Computed values

DFT-HSE06 run on monoclinic HfO₂ in No. 14, Sc dopant on a Hf site complexed with a C dopant on an O site (ScHf–CO), charge +2, spin 1/2, on the O site with 3 Hf at a mean 2.08 Å, about C1 symmetry, nucleus: Hf with 6 O at 2.03 to 2.29 Å and 1 C at 2.44 Å, 2.44 Å from the atom with the most spin (remark: the isotropic part lacks core polarization) finished: ¹⁷⁷Hf HFC principal value Aii (lowest in magnitude) = 56.7 MHz, intermediate-magnitude principal value of the ¹⁷⁷Hf hyperfine tensor = 57.1 MHz, largest-magnitude principal value of the ¹⁷⁷Hf hyperfine tensor = 76.5 MHz